First-principles data

## clean anatase TiO$_2$(101), surface Ti atom (bonded to 5 O, and to Cl of the adsorbate; 0.8 Å below the adsorbate-free surface's top heavy atom) beside intact adsorbed Si2Cl6, 0.86 nm⁻² coverage
r2SCAN+rVV10 results
remark: at best metastable, as a reacted form is lower
shortest bond length Ti-O: 1.79 Å
longest bond length Ti-O: 2.03 Å
bond length Ti-Cl (to the adsorbate): 2.87 Å